[DFT-LDA] YCo3B2 (P6/mmm), P = 20 GPa: electronic density of states near the Fermi level (within about 0.2 eV) = 0.472 states/eV per atom
[SCAN+rVV10] Au2AsPO8 (C2), +1.2% uniaxial strain along [010] (remark: doubtful: it relaxed to a cell whose proportions differ from the given one's by over 8%): calculated band gap E_g = 2.53 eV
[MS-PBEl] Ca2ThS4 (Cmmm): calculated band gap E_g = 2.88 eV
[DFT (PBEsol)] LaB2C2 (I4/mcm): bulk resistivity at room temperature = 13.3 uOhm cm
[DFT (PBEsol)] MgLa2Al (P4/mmm): bulk resistivity at room temperature = 101.1 uOhm cm
[MGGAC] ordered TiS1.5Te0.5 (P3m1): calculated band gap E_g = 0.00 eV
[rVV10] Zr2PtS4Se2 (P3m1) (remark: doubtful: the gap is so narrow that the bands may be inverted): electron band mass = 0.56 mₑ
[DFT (PBEsol)] Sr2CaRuO6 (I4/m): theoretical density = 5.142 g/cm^3, lattice parameter along the a axis = 5.657 Å, unit-cell parameter c = 8.322 Å, mean Sr–neighbor distance (12 nearest neighbors) = 2.888 Å
[r2SCAN meta-GGA] Ge5SSe2Te2 (R3m), +2% biaxial strain parallel to (0001): lattice parameter along the a axis = 4.084 Å, unit-cell parameter c = 52.24 Å, theoretical density = 5.337 g/cm^3, average distance from each atom to its closest neighbor = 2.710 Å, minimum first-shell distance around Te = 2.794 Å, distance from Te to its farthest first-shell neighbor = 3.266 Å
[r2SCAN meta-GGA] ScZr2Al6 (P6/mmm), fixed ScZr2Ga6 cell: average distance from each atom to its closest neighbor = 2.573 Å, mean bond length between the Al site and its 3 nearest neighbours = 2.367 Å
[r2SCAN meta-GGA] HfV2Rh9 (P-3m1), +1.6% biaxial strain parallel to (0001): relative change in the (0001) interplanar spacing = -0.844 %
[PET-MAD-S 1.6 (machine-learned potential)] Rh2CuGa (Fm-3m): ΔE_f = -0.43 eV atom⁻¹
[HSE06 hybrid DFT] Hg3SbS4 (P-43m): electronic density of states near the Fermi level (within about 0.2 eV) = 0.615 states/eV per atom
[HSE06 hybrid DFT] In2S3 (indium sulphide) (I4_1md): calculated band gap E_g = 2.92 eV; vs experimental value: In2S3 (β, I41/amd): band gap = 2.0 eV (direct)
[DFT-LDA] Ta2VAlN2 (P4/nmm): calculated band gap E_g = 0.00 eV
[HISS+SOC] Cs3Sc2AlSb3H3 (R3): volume = 32.0 Å^3/atom
[PET-OMAD-S (machine-learned potential)] La4S2TeSeH4 (C2/m): volume = 19.0 Å^3/atom
[HSE06 hybrid DFT] layered perovskite dirubidium manganese tetrafluoride: Γ-point frequency of the computational cell's topmost phonon branch = 460.3 cm-1
[r2SCAN meta-GGA] GeSi2C2Sn (P3m1), [1-100]–[11-20] shear strain: +5.4%: electron-phonon coupling parameter = 0.300, electron mean free path λ (300 K) = 11.32 nm
[DFT (PBEsol)] MgBeGe2Sb4 (I-4): volume = 27.9 Å^3/atom
[r2SCAN meta-GGA] ordered Ge0.125Si0.875 (I-42m), +3% biaxial strain parallel to (001): volume = 21.2 Å^3/atom
[DFT (PBEsol)] AgLiIn2Se4 (I-4): orientationally averaged effective hole mass (harmonic average) = 0.377 mₑ, G_H = 13.64 GPa, Young's modulus (Voigt–Reuss–Hill average) = 36.85 GPa, elastic constant C11 = 51.20 GPa, elastic constant C12 = 35.12 GPa
[BEEF-vdW] GaBr2I (P-1), at 6 GPa: volume = 28.5 Å^3/atom
[DFT (PBEsol)] Ag5BiF8 (C2/m): mean bond length between the Bi site and its 6 nearest neighbours = 2.259 Å
[r2SCAN meta-GGA] Na3AuO (Pm-3m), biaxially strained by +3% in the (001) plane, cell otherwise fixed: average distance from each atom to its closest neighbor = 2.492 Å, minimum first-shell distance around O = 2.267 Å, distance from O to its farthest first-shell neighbor = 2.335 Å
[SevenNet-0 (machine-learned potential)] CdB2TiO6 (R-3): lowest optical-branch frequency at the BZ center (negative for an imaginary mode) = 128.4 cm-1
[HSE06 hybrid DFT] In3GaTeS3 (Pm), +1.5% biaxial strain parallel to (001): calculated minimum direct energy gap = 2.079 eV
[r2SCAN meta-GGA] LaCu2Ga (R-3m): theoretical density = 7.150 g/cm^3, average distance from each atom to its closest neighbor = 2.610 Å, lattice parameter along the a axis = 4.228 Å, unit-cell parameter c = 15.11 Å, mean bond length between the Cu site and its 10 nearest neighbours = 2.785 Å
[HSE06 hybrid DFT] Rb3NaAuICl2 (Pm): calculated minimum direct energy gap = 3.842 eV
[AM05] Pb5S4Se (I4/mmm) (remark: doubtful: the gap is so narrow that the bands may be inverted): electron band mass = 0.13 mₑ
[HSE06 hybrid DFT] L12 Ni3Ge (Pm-3m), -0.8% [111] uniaxial strain: electronic density of states near the Fermi level (within about 0.2 eV) = 0.352 states/eV per atom, Fermi velocity averaged over the Fermi surface = 1.882 10⁵ m/s, strain energy per atom = 0.644 meV/atom, longitudinal stress in uniaxial tension (+) or compression (−) = -2.384 GPa
[r2SCAN meta-GGA] Zr2VB4 (Immm), -1.2% biaxial strain parallel to (001): electronic density of states near the Fermi level (within about 0.2 eV) = 0.395 states/eV per atom, strain energy per atom = 3.732 meV/atom, mean in-plane normal stress in the tension-positive convention = -4.662 GPa